Simulation summary

Q: What does SOGGA give for the (11-20) surface of MgNi4P2 [R-3m] (5.6 Å film) (remark: doubtful: it includes the strain energy of another functional's geometry)?
A: The specific surface energy is 1.69 J/m^2.

Task: estimate the DFT-PBEsol result for the (100) surface of Mn2Zr2CGe2 [I4/mmm] (3.8 Å film).
Answer: specific surface energy 2.10 J/m^2